Calculated properties

- Eu₂AtBr₃ in No. 186: r²SCAN+rVV10 Eu 5d orbital occupancy per atom 1.2, Eu 4f orbital occupancy per atom 7.0, centre of gravity of the occupied Eu 4f states with respect to the top of the valence band -0.18 eV, At 6p orbital occupancy per atom 5.2, centre of gravity of the occupied At 6p states with respect to the top of the valence band -3.32 eV, Br 4p orbital occupancy per atom 5.4
- Ba2CuAsP in Pmmn: r²SCAN+rVV10 E_form -1.0 eV atom⁻¹
- Rb2LiRhH6 in P-3m1: HSE06 calculated band-gap energy 4.7 eV
- CaSbF₅ in No. 15: r²SCAN mean Bader atomic volume of calcium 12.1 Å³, mean Bader atomic volume of antimony 19.8 Å³, mean Bader atomic volume of fluorine 17.6 Å³
- C₂₀H₁₁ClN₂O₃ in No. 2: r²SCAN+SOC valence-band spin-splitting energy 0.00 meV, linear spin-splitting coefficient for holes 0.00 eV Å, spin splitting Δ_CB 0.00 meV, conduction-band spin-splitting constant α 0.00 eV Å
- Co₂Zr₃Si₄ in No. 12: r²SCAN elastic stiffness constant C46 1.5 GPa
- C₁₀H₁₀N₂O₇S₂Zn₂ in No. 15: r²SCAN+rVV10 shifted to the HSE06 gap refractive index at 589 nm for light polarized at 48° to a 1.71, b-axis refractive index at 589 nm 1.72, RI at 589 nm (36° from the c axis) 1.95
- GaCoDy in No. 62: r²SCAN elastic stiffness constant C11 137 GPa, elastic stiffness constant C12 41.3 GPa, elastic stiffness constant C13 52.8 GPa, elastic stiffness constant C22 178 GPa, elastic stiffness constant C23 62.2 GPa, elastic stiffness constant C33 115 GPa